First-principles data

Crystal	Space group	System	Theory	Remark	Result
InBi2Se4	R-3m	-	LDA	-	calculated band gap 0.0 eV
Rh$_{4}$Co$_{5}$	No. 139	-	PBEsol+DMFT	-	largest lasting moment of a d shell in the paramagnet 0.968 μB; largest instantaneous moment of a d shell 1.722 μB
Cd$_{2}$Hg$_{2}$STe$_{3}$	No. 25	-	HSE06	-	calculated widest gap near the Fermi level 0.668 eV; calculated gap between filled and empty levels 0.668 eV
TiCr2	Fd-3m	Si substituting for Cr, 1 in 16	PET-OMat-S (machine-learned potential)	-	substitution energy -1.3 eV
Cr4Al	I4/m	(110) surface, 4.5 Å film	PBEsol+SOC	doubtful	net magnetic moment 0.2 μB per atom
Mn$_{3}$Fe$_{2}$Pd$_{2}$Ni$_{3}$	No. 99	-	PET-OMat-S (machine-learned potential)	-	formation energy -0.1 eV per atom
CdHg$_{3}$Te$_{4}$	No. 160	neutral H$_\text{i}$, 32-atom supercell, referenced to the pure elements	PBEsol+D3	doubtful: it includes the strain energy of another functional's geometry	formation energy 1.1 eV
MgIn$_{2}$Se$_{4}$(101) surface	No. 121	film 5.2 angstroms in thickness	HSE12	-	ionization potential 7.0 eV
TaW$_{6}$(101) surface	No. 139	film 9.4 angstroms in thickness	LDA	doubtful: it includes the strain energy of another functional's geometry	surface energy 4.5 J/m²
RbZnI$_{3}$(001) surface	No. 12	film 11.7 angstroms in thickness	r2SCAN+D3(BJ)+SOC	doubtful: it includes the strain energy of another functional's geometry	surface energy 0.1 J/m²
Tl3BO3	P63/m	neutral Tl vacancy, 28-atom cell	HSE06	-	calculated widest gap near the Fermi level 1.768 eV; calculated gap between filled and empty levels 0.000 eV
chalcopyrite ZnSiSb$_{2}$(110) surface	-	film 8.5 angstroms in thickness	HSE06	-	calculated smallest direct gap 0.964 eV
TaNbC$_{2}$(11$\bar{2}$0) surface	No. 160	film 6.2 angstroms in thickness	r2SCAN	-	work function 3.9 eV
Sr$_{2}$IrAuIn$_{4}$	No. 6	-	HSE06	-	volume 25 Å³ per atom
Pd3Ni2	C2/c	-	MEAM (force field)	-	shear modulus (Hill average) 56.25 GPa; Young's modulus (Hill average) 153.5 GPa; Poisson's ratio (Hill average) 0.365; longitudinal speed of sound in a polycrystal 4.954 km/s; transverse speed of sound in a polycrystal 2.285 km/s; elastic Debye temperature 322.2 K
Sn$_{4}$S$_{3}$Se$_{4}$Te	No. 6	neutral S$_\text{Sn}$ (next to 4 S and 2 Se), 24-atom supercell, referenced to the pure elements	PET-OMAD-S+D3(BJ) (machine-learned potential)	-	formation energy 2.4 eV